{"formula": "clean NiAl(110) surface", "case": "surface Al atom (bonded to 6 Ni and 4 Al, and to F of the adsorbate; 0.1 Å above the adsorbate-free surface's top heavy atom) beside reacted WF6 (split into F5W (on Al and Ni) and F (on Al)), areal coverage of 1.08 per square nanometer", "xc": "r²SCAN ΔSCF on r²SCAN+rVV10 geometries", "remark": "its lab check passed, but had no case like this; other products may be lower", "Al 2p3/2 binding energy shift relative to the substrate peak [eV]": 0.42, "initial-state contribution to the substrate-referenced aluminum 2p3/2 binding-energy shift [eV]": 0.51, "final-state component of the Al 2p3/2 CLS (referenced to the substrate line) [eV]": -0.09}
{"formula": "bare alpha-Al₂O₃ (0001)", "case": "surface Al atom (bonded to 3 O, and to C of the adsorbate; 0.5 Å above the adsorbate-free surface's top heavy atom) beside reacted ZnEt2 (split into C2H5Zn (on O) and C2H5 (on Al)), areal coverage of 0.73 per square nanometer", "xc": "r²SCAN ΔSCF on r²SCAN+rVV10 geometries", "remark": "its lab check passed, but had no case like this; other products may be lower", "Al 2p3/2 binding energy shift relative to the substrate peak [eV]": -1.43, "initial-state contribution to the substrate-referenced aluminum 2p3/2 binding-energy shift [eV]": -1.64, "final-state component of the Al 2p3/2 CLS (referenced to the substrate line) [eV]": 0.21}
{"formula": "AlN(0001) with three NH₂ and one NH₃ per four outermost Al atoms, one on each", "case": "Al atom (bonded to 2 C and Cl, and to N of the surface) of intact adsorbed AlMe2Cl, areal coverage of 1.00 per square nanometer", "xc": "HSE06 ΔSCF on r²SCAN+rVV10 geometries", "remark": "not checked against measurements; the slab has an unscreened polarization field", "chemical shift of the aluminum 2p3/2 binding energy relative to aluminum bound to 2 C and Cl in vapour-phase dimethylaluminium chloride [eV]": -3.41}
{"formula": "bare RuAl(110)", "case": "surface Al atom (bonded to 6 Ru and 4 Al, and to Cl of the adsorbate; level with the adsorbate-free surface's top heavy atom) beside reacted AlMe2Cl (split into C2H6Al (on Ru) and Cl (on Al and Ru)), coverage 1.00 per nm²", "xc": "PBEsol ΔSCF on r²SCAN+rVV10 geometries", "remark": "its lab check passed, but had no case like this; other products may be lower", "Al 2p3/2 binding energy shift relative to the substrate peak [eV]": 0.76}